GePt2Y [#194], (10-10) surface plane, 15.0 Å thick film | r²SCAN | surface energy 1.8 J/m2
Al4AsGa3P6 [#160], neutral Ga on the Al site (site 3 of 4), calculated in a cell of 56 atoms | HSEsol | calculated widest gap near the Fermi level 1.729 eV | calculated gap between filled and empty levels 1.729 eV
BiGaHf2Ni2 [#122] | optB86b-vdW | calculated band gap 0.3 eV
H2Hf2Pd [#139], (101) surface plane, 9.2 Å thick film | HSE | calculated band gap 0.0 eV
alpha-C3Mg2, substitutional Sn impurity at the Mg site, 1-in-12 replacement | r²SCAN | calculated widest gap near the Fermi level 1.786 eV | calculated gap between filled and empty levels 1.786 eV
MgO6W2 [#31], substitutional Li impurity at the Mg site, 1-in-4 replacement | GGA-PBEsol | density of states within about 0.4 eV of the Fermi level 0.294 states/eV per atom
GeSe3Tl2 [#2], substitutional As impurity at the Se site (site 2 of 3), 1-in-18 replacement | r2SCAN+SOC (remark: doubtful: it includes the strain energy of another functional's geometry) | substitution energy 1.9 eV
BaIn2PdPt [#129], (100) surface plane, 4.7 Å thick film | HSE | work function 2.8 eV
AsCaFRh [#129], (101) surface plane, 10.8 Å thick film | HISS | calculated band gap 0.0 eV
Ta4SiSe8 [F-43m] | GGA-PBEsol (remark: without LO-TO splitting) | highest zone-center phonon 323 cm-1
Sc3NiZn2 [P4/mmm] | MACE-MPA-0 (machine-learned potential) | lowest optical phonon at the zone centre (negative if imaginary) 89.83 cm⁻¹
AsAu2Cs [#63] | HSE | calculated band gap 1.6 eV
Hf2Se3Te [Pm], sheet, 2 layers | mBEEF (remark: doubtful) | ionization potential 5.4 eV
F6Tl2Zr [#164], substitutional Cd impurity at the Tl site, 1-in-6 replacement | PBEsol+SOC | net spin moment of the cell 0.998 μB | largest spin moment on one atom 0.367 μB | largest orbital moment on one atom, in size 0.001 μB
Al5Pt4Rh [#83], (110) surface plane, 4.8 Å thick film | HSE (remark: doubtful: it includes the strain energy of another functional's geometry) | surface energy 1.8 J/m2
Ga4IrRu2Sr [#166], neutral interstitial Sr, 32-atom host supercell, chemical potentials taken from the elemental phases | r2SCAN+SOC (remark: doubtful: it includes the strain energy of another functional's geometry) | formation energy 3.7 eV
InN2Zr3 [#194] | r²SCAN | lattice constant a 3.259 Å | lattice constant c 20.36 Å
MgO8Rh3Zn2 [#166], neutral Mg on the Rh site, calculated in a cell of 28 atoms | r²SCAN | mean outward shift of the defect site's first shell of neighbours 0.042 Å | largest shift of a host atom 0.079 Å
Al4LaPd2Rh [#166], neutral Pd on the Rh site, 32-atom host supercell, chemical potentials taken from the elemental phases | PET-OMat-S (machine-learned potential) | formation energy 0.4 eV
tavorite FLiNiO4S, neutral O vacancy (site 1 of 4), calculated in a cell of 32 atoms | PBEsol+DMFT | largest lasting moment of a d shell in the paramagnet 1.905 μB | largest instantaneous moment of a d shell 1.931 μB
CuMo7N8 [#156], large pair separation | r2SCAN+SOC (remark: doubtful: it includes the strain energy of another functional's geometry) | interaction energy of the pair (negative for attraction) 0.172 eV
MnNi9Pt2 [#164], (0001) surface plane, 6.2 Å thick film | GGA-PBEsol | density of states within about 0.2 eV of the Fermi level 1.476 states/eV per atom | largest spin moment on one atom 3.402 μB
MnMoV2 [#123], neutral Mo vacancy, calculated in a cell of 32 atoms | HSE | density of states within about 0.4 eV of the Fermi level 0.521 states/eV per atom
AlCa3Ir6Nb3Zn2 [#22] | DFT-LDA | density of states within about 0.4 eV of the Fermi level 0.615 states/eV per atom